Computed values

compound	symmetry	case	functional	remark	quadrupole coupling eQVzz/h of ⁴⁵Sc [MHz]	field-gradient asymmetry η
monoclinic hafnium oxide	P21/c, monoclinic	complex formed by a scandium substitutional on hafnium and a nitrogen substitutional on oxygen, charge -1, spin 1/2, on the O site with 4 Hf at a mean 2.20 Å, about C1 symmetry, nucleus: Sc with 6 O at 2.02 to 2.24 Å and 1 N at 2.53 Å, part of the defect, 2.53 Å from the atom with the most spin	HSE06	not checked against measurements; this charge is never the stable one	-12.2	0.48